Simulation summary

compound & case & theory & remark & mean Br-In ICOHP (added Br bonded to 1 In) [eV] & mean Br-In bond order ICOBI (added Br bonded to 1 In) \\
\hline
initially clean bixbyite In2O3(111) with 5.1 O atoms per nm² each replaced by 2 Br & 1.78 nm² surface cell & r²SCAN+rVV10 & a rebuilt layer, which a real surface needn't reach; from a provisional projection & -5.52 & 0.90 \\